First-principles data

DFT (PBEsol) predicts that LiMgInO3(010) surface (space group Imm2) (10.7-Å-thick slab) has a surface energy σ of 0.92 J/m^2.
r2SCAN+SOC predicts that Ta5Mo(10-10) surface (space group P-3m1) (12.0-Å-thick slab) (remark: doubtful: it includes the strain energy of another functional's geometry) has a surface energy σ of 3.11 J/m^2.
WC gives Pb4SnS5(110) surface (space group I4/m) (6.6-Å-thick slab) (remark: doubtful: it includes the strain energy of another functional's geometry) a surface energy σ of 0.40 J/m^2.
DFT (PBEsol) predicts that Ti2Pd2AlSb(110) surface (space group I-42d) (6.4-Å-thick slab) has a surface energy σ of 1.80 J/m^2.
optPBE-vdW gives TaCu5(110) surface (space group P4/mmm) (7.7-Å-thick slab) (remark: doubtful: it includes the strain energy of another functional's geometry) a surface energy σ of 1.78 J/m^2.
DFT (PBEsol) predicts that Ti2TaZn(110) surface (space group P4/mmm) (6.8-Å-thick slab) (remark: doubtful: the cells may differ in a second way, such as a distortion that only some of them made, so their differences needn't come from the stated change) has a surface energy σ of 2.12 J/m^2.
DFT (r2SCAN) gives Y4RuCu2Zn(11-20) surface (space group R-3m) (4.9-Å-thick slab) a surface energy σ of 1.10 J/m^2.
DFT (r2SCAN) gives the (110) surface of Ba2SrMg (space group P4mm) (15.0 Å film) a surface energy σ of 0.37 J/m^2.
hybrid DFT (HSE06) predicts that WVO4(010) surface (space group Pbcn) (11.0-Å-thick slab) (remark: not the ground state; doubtful: it includes the strain energy of another functional's geometry) has a surface energy σ of 0.90 J/m^2.
DFT (r2SCAN) gives TaIr4Al5(101) surface (space group P4/mmm) (8.7-Å-thick slab) a surface energy σ of 2.76 J/m^2.
rMS-RPBEl gives NbTi2SiC4(11-20) surface (space group P3m1) (8.1-Å-thick slab) (remark: doubtful: it includes the strain energy of another functional's geometry) a surface energy σ of 1.76 J/m^2.
DFT (PBEsol) gives RbCl3(100) surface (space group P-1) (16.5-Å-thick slab) a surface energy σ of 0.07 J/m^2.
HSE12s gives hafnium indium carbide(11-20) surface (space group R3m) (4.9-Å-thick slab) (remark: doubtful: it includes the strain energy of another functional's geometry) a surface energy σ of 2.33 J/m^2.
hybrid DFT (HSE06) gives Rh2NiGa3(110) surface (space group P4/mmm) (8.5-Å-thick slab) (remark: doubtful: it includes the strain energy of another functional's geometry) a surface energy σ of 1.25 J/m^2.
DFT (LDA) gives Cu2ZnBr4(101) surface (space group I-42m) (14.9-Å-thick slab) (remark: doubtful: it includes the strain energy of another functional's geometry) a surface energy σ of 0.24 J/m^2.
r2SCAN+D3(BJ)-ATM predicts that Rh2AgGa2(100) surface (space group P4/mbm) (14.2-Å-thick slab) has a surface energy σ of 2.02 J/m^2.
DFT (r2SCAN) gives the (110) surface of BaCuMnSe3 (space group Cmcm) (11.4 Å film) a surface energy σ of 0.35 J/m^2.
DFT (r2SCAN) predicts that Mg3RhPt2(10-10) surface (space group P-3m1) (3.8-Å-thick slab) has a surface energy σ of 1.79 J/m^2.
GAM gives Ag2CdGeSe3Te(010) surface (space group Cm) (8.4-Å-thick slab) (remark: doubtful: it includes the strain energy of another functional's geometry) a surface energy σ of 0.21 J/m^2.
TM predicts that Ca2GaGeAs(010) surface (space group P21/m) (8.3-Å-thick slab) (remark: doubtful: it includes the strain energy of another functional's geometry) has a surface energy σ of 0.88 J/m^2.
SOGGA predicts that Nb4Ni(010) surface (space group Fmmm) (6.4-Å-thick slab) (remark: doubtful: it includes the strain energy of another functional's geometry) has a surface energy σ of 2.59 J/m^2.
DFT (r2SCAN) gives CaRhZn(010) surface (space group Pnma) (8.7-Å-thick slab) a surface energy σ of 1.07 J/m^2.
DFT (PBEsol) predicts that the (110) surface of IrNiSi (space group F-43m) (15.4 Å film) has a surface energy σ of 2.32 J/m^2.
hybrid DFT (HSE06) predicts that the (110) surface of VMoRu (space group P4/nmm) (8.5 Å film) (remark: doubtful: it includes the strain energy of another functional's geometry) has a surface energy σ of 2.88 J/m^2.
hybrid DFT (HSE06) gives Y4ZnGa3(100) surface (space group Imm2) (7.9-Å-thick slab) (remark: doubtful: it includes the strain energy of another functional's geometry) a surface energy σ of 1.24 J/m^2.
hybrid DFT (HSE06) predicts that Ba3Sr2Ca(100) surface (space group Cmmm) (6.6-Å-thick slab) (remark: doubtful: it includes the strain energy of another functional's geometry) has a surface energy σ of 0.30 J/m^2.
N12 predicts that the (100) surface of La2Zn2In (space group P4/mbm) (10.8 Å film) (remark: doubtful: it includes the strain energy of another functional's geometry) has a surface energy σ of 1.03 J/m^2.
r2SCAN+D3(BJ)-ATM gives La2Pd6Sn(10-11) surface (space group P-3m1) (15.4-Å-thick slab) a surface energy σ of 1.36 J/m^2.
DFT (LDA) predicts that Ag2CuSnSe4(100) surface (space group I-42m) (14.2-Å-thick slab) (remark: doubtful: it includes the strain energy of another functional's geometry) has a surface energy σ of 0.67 J/m^2.
optB88-vdW gives AlB2-type zirconium diboride(10-11) surface (space group P6/mmm) (12.9-Å-thick slab) (remark: doubtful: it includes the strain energy of another functional's geometry) a surface energy σ of 3.04 J/m^2.
PET-OMAD-S (machine-learned potential) predicts that MgZr2Rh(110) surface (space group P4mm) (6.8-Å-thick slab) has a surface energy σ of 1.53 J/m^2.
PET-OMat-S (machine-learned potential) gives LaNiGe(11-20) surface (space group P63/mmc) (8.2-Å-thick slab) a surface energy σ of 1.19 J/m^2.